At the HSE06 level, monoclinic Au5Ga2Ge2(100) [C2/m, no. 12] (film thickness 10.7 Å) shows a density of electronic states g(E) within roughly 0.2 eV on either side of the Fermi level of 0.319 states/eV per atom.

At the r²SCAN level, an atomically thin sheet of monoclinic ZrTaSn2Se8 [P2/m, no. 10] (layer count 1) shows a density of electronic states g(E) within roughly 0.2 eV on either side of the Fermi level of 0.158 states/eV per atom.

According to r²SCAN, a (10-10) film of MgLaCu2 (about 8 Å thick, with Co for the outermost Cu) has a density of electronic states g(E) within roughly 0.2 eV on either side of the Fermi level of 0.602 states/eV per atom, a spin polarisation in the vicinity of the Fermi level of -12.84 % and a maximum spin magnetic moment on a single atom of 1.657 μB.

According to HSE06, tetragonal VRu4Ge3(100) [I4/mmm, no. 139] (film thickness 6.3 Å) has a density of electronic states g(E) within roughly 0.2 eV on either side of the Fermi level of 0.363 states/eV per atom and a maximum spin magnetic moment on a single atom of 1.374 μB.

At the HISS level, the (101) surface of Sc5Ru4In [P4/mmm] (6.3 Å film) (remark: doubtful) shows a density of electronic states g(E) within roughly 0.2 eV on either side of the Fermi level of 0.424 states/eV per atom.

According to HSE06, tetragonal Sr5CaZn4(110) [P4/mmm, no. 123] (film thickness 10.9 Å) has a density of electronic states g(E) within roughly 0.2 eV on either side of the Fermi level of 0.833 states/eV per atom.

According to r²SCAN, tetragonal Ca5Pd4Ag(101) [P4/mmm, no. 123] (film thickness 13.7 Å) has a density of electronic states g(E) within roughly 0.2 eV on either side of the Fermi level of 0.444 states/eV per atom.

According to r²SCAN, tetragonal MgMnPd6 [I4mm, no. 107] has a density of electronic states g(E) within roughly 0.2 eV on either side of the Fermi level of 0.772 states/eV per atom, a spin polarisation in the vicinity of the Fermi level of -24.43 % and a maximum spin magnetic moment on a single atom of 4.128 μB.

According to PBEsol, tetragonal LaIr2Ge2(100) [P4/nmm, no. 129] (film thickness 8.5 Å) has a density of electronic states g(E) within roughly 0.2 eV on either side of the Fermi level of 0.508 states/eV per atom.

According to r2SCAN+D4, tetragonal BaCaAu2 [P4/mmm, no. 123] has a density of electronic states g(E) within roughly 0.2 eV on either side of the Fermi level of 0.658 states/eV per atom and an average electron speed at the Fermi level of 5.371 10⁵ m/s.

According to LDA, a film, in (100) orientation, of MgScZr (≈8 Å thick, Mg → Cd substitution at the outermost Mg sites) has a density of electronic states g(E) within roughly 0.2 eV on either side of the Fermi level of 1.083 states/eV per atom.

At the HSE12 level, the (110) surface of Nb4Mo [I4/m] (20.6 Å film) shows a density of electronic states g(E) within roughly 0.2 eV on either side of the Fermi level of 0.808 states/eV per atom.

According to HSE06, tetragonal Mo2RuCu [P4mm, no. 99] has a density of electronic states g(E) within roughly 0.2 eV on either side of the Fermi level of 0.703 states/eV per atom and an average electron speed at the Fermi level of 3.486 10⁵ m/s.

At the r2SCAN+SOC level, orthorhombic Sr2AgGa(010) [Amm2, no. 38] (film thickness 9.1 Å) (remark: doubtful) shows a density of electronic states g(E) within roughly 0.2 eV on either side of the Fermi level of 0.736 states/eV per atom.

According to r²SCAN, orthorhombic YScAg4(100) [Cmmm, no. 65] (film thickness 5.1 Å) has a density of electronic states g(E) within roughly 0.2 eV on either side of the Fermi level of 0.893 states/eV per atom.

At the PBEsol level, cubic Ni4CuSe8(001) [F-43m, no. 216] (film thickness 4.9 Å) shows a density of electronic states g(E) within roughly 0.2 eV on either side of the Fermi level of 0.601 states/eV per atom.

According to PBEsol, hexagonal AgF(10-10) [P63/mmc, no. 194] (film thickness 5.3 Å) has a density of electronic states g(E) within roughly 0.2 eV on either side of the Fermi level of 0.234 states/eV per atom.

According to HSE06, orthorhombic Sr3MgIn(010) [Cmcm, no. 63] (film thickness 11.0 Å) has a density of electronic states g(E) within roughly 0.2 eV on either side of the Fermi level of 0.633 states/eV per atom.

At the optPBE-vdW level, tetragonal La2Sc2Bi2P(100) [I4/mmm, no. 139] (film thickness 12.1 Å) shows a density of electronic states g(E) within roughly 0.2 eV on either side of the Fermi level of 1.126 states/eV per atom.

According to LDA, rhombohedral Sc4PtCu2Al [R-3m, no. 166] has a density of electronic states g(E) within roughly 0.2 eV on either side of the Fermi level of 0.760 states/eV per atom.

According to r²SCAN, a film, in (0001) orientation, of Ti4Al3 (≈11 Å thick, Al → Ga substitution at the outermost Al sites) (remark: doubtful: the cells may be in different spin or electronic states, so their differences needn't come from the stated change) has a density of electronic states g(E) within roughly 0.2 eV on either side of the Fermi level of 0.656 states/eV per atom.

According to rMS-RPBEl, monoclinic Zr2TiTe6 [C2/m, no. 12] has a density of electronic states g(E) within roughly 0.2 eV on either side of the Fermi level of 0.316 states/eV per atom.

At the r²SCAN level, tetragonal Ca5Au4Ge [P4/mmm, no. 123] shows a density of electronic states g(E) within roughly 0.2 eV on either side of the Fermi level of 0.559 states/eV per atom.

At the HSE06 level, the (010) surface of LaAu6 [C2/c] (7.8 Å film) shows a density of electronic states g(E) within roughly 0.2 eV on either side of the Fermi level of 0.258 states/eV per atom.

At the r²SCAN level, the (100) surface of Fe5Ga [Cmmm] (5.9 Å film) shows a density of electronic states g(E) within roughly 0.2 eV on either side of the Fermi level of 0.671 states/eV per atom, a spin polarisation in the vicinity of the Fermi level of -46.34 % and a maximum spin magnetic moment on a single atom of 3.020 μB.

According to PBEsol, a film, in (100) orientation, of Nb3W4Mo4 (thickness t ≈ 14 Å (ordered-cell indices), Al substitution at the outermost W sites) has a density of electronic states g(E) within roughly 0.2 eV on either side of the Fermi level of 0.633 states/eV per atom.

At the HSEsol+SOC level, tetragonal MgSc3Ir2(110) [P4/mmm, no. 123] (film thickness 4.4 Å) shows a density of electronic states g(E) within roughly 0.2 eV on either side of the Fermi level of 0.615 states/eV per atom.

At the PBEsol level, hexagonal Hf4GePN2 [P-6m2, no. 187] shows a density of electronic states g(E) within roughly 0.2 eV on either side of the Fermi level of 0.254 states/eV per atom.

According to PBEsol, hexagonal Ti2PdN(11-20) [P63/mmc, no. 194] (film thickness 7.4 Å) has a density of electronic states g(E) within roughly 0.2 eV on either side of the Fermi level of 0.751 states/eV per atom.

According to BEEF-vdW, tetragonal GdCoSi3(100) [I4mm, no. 107] (film thickness 8.1 Å) has a density of electronic states g(E) within roughly 0.2 eV on either side of the Fermi level of 0.495 states/eV per atom, a spin polarisation in the vicinity of the Fermi level of 1.05 % and a maximum spin magnetic moment on a single atom of 6.742 μB.

According to PBEsol, tetragonal Au3Ag(100) [I4/mmm, no. 139] (film thickness 4.1 Å) has a density of electronic states g(E) within roughly 0.2 eV on either side of the Fermi level of 0.309 states/eV per atom.

According to PBEsol, the (001) surface of PdAu6In2 [C2/m] (8.0 Å film) has a density of electronic states g(E) within roughly 0.2 eV on either side of the Fermi level of 0.355 states/eV per atom.